Calculated properties

When gaseous Ge(NHMe)4 (name: tetrakis(methylamino)germane) is calculated with ωB97X-D3(BJ), the zero-point energy is 5.960 eV.